Computed values

GGA-PBEsol predicts that the point defect N_O (next to 4 Er) in Er₂Sn₂O₇ in Fd3̄m, no. 227 (1 in 28) has a substitution energy of 5.19 eV.
PET-OMat-S (machine-learned potential) predicts that Au substituting for Zn in TaNi6Zn in P-6m2 (1 in 6) has a substitution energy of 0.95 eV.
HSE predicts that the point defect As_Sn (site 3 of 4) in MgLa₂Sn₉ in P4/mmm, no. 123 (1 in 18) (remark: doubtful: it includes the strain energy of another functional's geometry) has a substitution energy of 0.00 eV.
MACE-MPA-0 (machine-learned potential) gives Nb substituting for Mo in Na3MoCl6 in P-31c (1 in 4) a substitution energy of -0.85 eV.
PET-OMAD-S (machine-learned potential) predicts that Cu substituting for Ag in Pt3Ag in P-6m2 (1 in 9) has a substitution energy of -0.16 eV.
HSE gives Ti substituting for Nb in Ta5NbRh2 in P-4m2 (1 in 4) a substitution energy of -0.29 eV.
r2SCAN+rVV10 gives the point defect Ag_Rh in Mg₃Rh₂PdIn₃ in P6̄2m, no. 189 (1 in 6) a substitution energy of 0.89 eV.
PET-OMat-S (machine-learned potential) predicts that Sb substituting for Se (8-fold site) in ZrSe2 in P4/nmm (1 in 16) has a substitution energy of 1.83 eV.